W₅Re₂(110) slab [C2/m, No. 12], 12.9 Å slab
functional: PET-OMat-S (machine-learned potential)
surface formation energy: 3.19 J/m2

TiFeSb [F-43m], (110) surface, 10.4 Å film
functional: BLYP
remark: doubtful: it includes the strain energy of another functional's geometry
surface formation energy: 1.18 J/m2

Pb2PF [R-3m], (11-20) surface, 8.3 Å film
functional: DFT-PBEsol
remark: doubtful: it includes the strain energy of another functional's geometry
surface formation energy: 0.43 J/m2

chalcopyrite-type ZnSnP₂(110) slab, 8.0 Å slab
functional: rev-vdW-DF2
remark: doubtful: it includes the strain energy of another functional's geometry
surface formation energy: 0.86 J/m2

Ta₂VC₃(010) slab [Immm, No. 71], 6.5 Å slab
functional: PET-OMAD-S (machine-learned potential)
surface formation energy: 1.52 J/m2

PbCdSe₂(11-20) slab [R-3m, No. 166], 4.2 Å slab
functional: PET-OMAD-S (machine-learned potential)
surface formation energy: 0.23 J/m2

CdZn3O4 [P3m1], (11-20) surface, 4.9 Å film
functional: MACE-MPA-0 (machine-learned potential)
surface formation energy: 0.79 J/m2

zinc-blende ZnS(110) slab, 3.8 Å slab
functional: r2SCAN+rVV10
remark: doubtful: it includes the strain energy of another functional's geometry
surface formation energy: 0.56 J/m2

WZ AlAs(11-20) slab, 8.1 Å slab
functional: DFT (r2SCAN)
remark: doubtful: it includes the strain energy of another functional's geometry
surface formation energy: 0.77 J/m2

GeSi₂N₄(010) slab [P2₁/m, No. 11], 4.4 Å slab
functional: DFT (LDA)
remark: doubtful: it includes the strain energy of another functional's geometry
surface formation energy: 2.98 J/m2

MgLiBi [F-43m], (110) surface, 11.6 Å film
functional: rSCAN
remark: doubtful: it includes the strain energy of another functional's geometry
surface formation energy: -0.08 J/m2

CoPtCu₅(010) slab [Cm, No. 8], 3.9 Å slab
functional: PET-OMat-S (machine-learned potential)
surface formation energy: 1.78 J/m2

Pb₄SnSe₅(100) slab [I4/mmm, No. 139], 8.6 Å slab
functional: SevenNet-l3i5 (machine-learned potential)
surface formation energy: 0.21 J/m2

ordered Ta₀.₅Nb₀.₅P(010) slab [Pc, No. 7], 4.7 Å slab
functional: DFT-PBEsol
surface formation energy: 2.34 J/m2

Co2ZrSi2 [I4/mmm], (100) surface, 7.4 Å film
functional: DFT-PBEsol
surface formation energy: 2.88 J/m2

MoSi2-type Ti₂Zn(001) slab, 21.4 Å slab
functional: DFT-PBEsol
surface formation energy: 2.52 J/m2

PdPt(100) slab [P4/nmm, No. 129], 8.2 Å slab
functional: DFT (LDA)
surface formation energy: 2.38 J/m2

rock-salt NaBr(001) slab, 8.9 Å slab
functional: DFT (r2SCAN)
remark: doubtful: it includes the strain energy of another functional's geometry
surface formation energy: 0.17 J/m2
measured: surface energy 0.178 J/m² ((001) face, extrapolated to 0 K, cleavage or contact angle)

VFe₂Al(110) slab [Fm-3m, No. 225], 8.0 Å slab
functional: DFT-PBEsol
remark: doubtful
surface formation energy: 3.15 J/m2

MgSiN₂(11-20) slab [R3m, No. 160], 4.6 Å slab
functional: PBE+D3(BJ)
remark: doubtful: it includes the strain energy of another functional's geometry
surface formation energy: 1.64 J/m2

GaAlP2 [R3m], (11-20) surface, 11.6 Å film
functional: DFT-PBE
remark: doubtful: it includes the strain energy of another functional's geometry
surface formation energy: 0.84 J/m2

FeCoNi2B2 [Fmm2], (110) surface, 3.6 Å film
functional: DFT (LDA)
remark: doubtful: it includes the strain energy of another functional's geometry
surface formation energy: 3.21 J/m2

RhPb₂(101) slab [I4/mcm, No. 140], 11.2 Å slab
functional: SevenNet-l3i5 (machine-learned potential)
surface formation energy: 0.48 J/m2

Sc₂InAl₂N₅(110) slab [C2/m, No. 12], 5.9 Å slab
functional: PET-OMAD-S (machine-learned potential)
surface formation energy: 2.13 J/m2